DFT results

hybrid DFT (HSE06) run on Nb₈Co(100) [No. 139], 9.6 Å film finished: computed band gap = 0.0 eV
DFT (PBEsol) run on WCo₄Al(10-10) [No. 164], 4.0 Å film finished: net magnetic moment μ = 0.8 μB/atom
DFT (PBEsol) run on NiTeO [P4/nmm], N substituting for O, 12.5% N finished: near-Fermi-level density of states (DOS, window half-width ≈ 0.4 eV) = 0.695 states/eV per atom
rVV10 run on ZrSnSe₄ [No. 36], sheet, 3 layers finished: CBM depth below vacuum = 4.5 eV
DFT (PBEsol) run on Sc₄PdAu₂Ga [No. 166], neutral point defect Sc_Pd, 32-atom cell finished: near-Fermi-level density of states (DOS, window half-width ≈ 0.4 eV) = 0.926 states/eV per atom
r2SCAN+SOC run on La₂Au₂Al [No. 127], neutral point defect V_Al, 30-atom cell finished: near-Fermi-level density of states (DOS, window half-width ≈ 0.4 eV) = 0.675 states/eV per atom
hybrid DFT (HSE06) run on Sc₂S₃ [No. 70] finished: a = 7.419 Å, b = 10.41 Å, c-axis lattice parameter = 22.09 Å
HISS run on Tl₂HfSe₃(010) [No. 11], 4.0 Å film finished: computed minimum direct band gap = 3.111 eV
DFT (r2SCAN) run on YRh2B2C [I4/mmm], (100) surface, 7.5 Å film finished: mean nearest-neighbor separation = 1.876 Å, slab thickness between the outermost nuclei = 5.700 Å, minimum interatomic distance = 1.457 Å
rev-vdW-DF2 run on W₃SeS₅ [No. 8] finished: computed band gap = 0.9 eV
DFT-LDA run on CsScCdBr₆ [No. 149], point defect Se_Br, 1 in 18 finished: net spin magnetic moment per cell = 1 μ_B, largest single-site spin moment (m_max) = 0.891 μ_B
r2SCAN+SOC run on NbAu₂(001) [No. 139], 12.1 Å film finished: work function = 4.4 eV
HISS run on Ba₂Mg₆Sn₃(10-10) [No. 189], 7.6 Å film (remark: doubtful) finished: work function = 3.1 eV
MS-B86bl run on Ta5WAs6 [Amm2] (remark: doubtful: it includes the strain energy of another functional's geometry) finished: WAs–TaAs mixing energy (Cmcm endmembers as reference) = -10.34 meV per atom
HSE12s run on HfNi₂B₂ [No. 139], point defect Ti_Hf, 1 in 5 finished: near-Fermi-level density of states (DOS, window half-width ≈ 0.4 eV) = 0.361 states/eV per atom
WC run on MnFe₃PtNi₃ [No. 99] finished: net magnetic moment μ = 1.8 μB/atom
DFT (r2SCAN) run on Ba₂CaIn₂Sb₄ [No. 12] finished: minimum interatomic distance = 2.885 Å
r2SCAN+rVV10 run on TaWSe₃Te [No. 44], neutral point defect Te_Se (site 2 of 3), 24-atom cell, from the pure elements finished: ΔE_f = 0.8 eV
HSE06+D3(BJ) run on Nb₂RhS₆ [No. 12] (remark: doubtful: it includes the strain energy of another functional's geometry) finished: heat of formation = -1.0 eV per atom
DFT (r2SCAN) run on 413 MAX phase Ti₄AlN₃, point defect Pb_Ti (6-fold site), 4.17% Pb finished: computed highest occupied to lowest unoccupied eigenvalue gap = 0.000 eV
DFT (r2SCAN) run on Cu₆BiO₈ [No. 225] finished: near-Fermi-level density of states (DOS, window half-width ≈ 0.4 eV) = 0.560 states/eV per atom
hybrid DFT (HSE06) run on HgIn₂S₄ thiospinel, neutral point defect V_S, 28-atom cell finished: mean outward NN displacement Δr around the defect = -0.237 Å, displacement d_max of the most displaced host atom = 1.502 Å
r2SCANh run on AlB₂P₃ [No. 25] finished: computed widest DOS gap near the Fermi level E_F = 1.206 eV, computed highest occupied to lowest unoccupied eigenvalue gap = 1.206 eV
DFT (r2SCAN) run on RbCrSe₂ [No. 164] finished: a = 3.844 Å, c-axis lattice parameter = 7.813 Å, ρ = 4.906 g cm⁻³, mean nearest-neighbor separation = 2.792 Å, minimum interatomic distance = 2.590 Å
hybrid DFT (HSE06) run on Y₃PtGa₃Sn₂(10-10) [No. 189], 18.8 Å film finished: work function = 3.3 eV
DFT (r2SCAN) run on CoPtF₆ [No. 163], neutral point defect V_Co, 48-atom cell, from the pure elements (remark: doubtful) finished: ΔE_f = 5.0 eV
DFT (r2SCAN) run on ZrPt₇Si₂(100) [No. 139], 7.9 Å film finished: work function = 5.0 eV
DFT (r2SCAN) run on Zr2VCN2 [P3m1], neutral N vacancy (next to 6 Zr), 24-atom cell (remark: doubtful) finished: degree of spin polarisation around E_F = 13.82 %, net spin magnetic moment per cell = 0.259 μ_B, largest single-site spin moment (m_max) = 1.579 μ_B
hybrid DFT (HSE06) run on AuZn2Ga, (110) film, about 7 Å thick finished: computed band gap = 0.0 eV
hybrid DFT (HSE06) run on Ru₂CoCuAl₂(110) [No. 123], 8.2 Å film finished: computed band gap = 0.0 eV
DFT (r2SCAN) run on Ag₂HgSe₂ [No. 12], neutral point defect V_Se, 35-atom cell finished: computed widest DOS gap near the Fermi level E_F = 1.140 eV, computed highest occupied to lowest unoccupied eigenvalue gap = 1.140 eV
hybrid DFT (HSE06) run on NbW2S3Te3 [Cm], sheet, 3 layers finished: computed band gap = 0.0 eV